Calculated properties

r²SCAN on r²SCAN+rVV10 geometries predicts that a surface Zr atom (bonded to 6 O, and to Cl of the adsorbate; 1.6 Å below the adsorbate-free surface's top heavy atom; one of 2 alike) beside the adsorbed product of the step O-H* + SiCl4 → O-SiCl3* + HCl on hydroxylated monoclinic ZrO$_{2}$($\bar{1}$11) surface (4.5 bridging OH/nm²) (surface coverage 0.75 nm⁻²) (remark: the product may have lower forms) has an initial-state Bader charge of Zr (no core hole) of 2.63 e, a QTAIM charge of Zr in the presence of the core hole, including the hole's charge of 2.68 e and a spread of initial-state Zr 3d5/2 binding-energy shifts over like sites (maximum minus minimum) of 0.34 eV.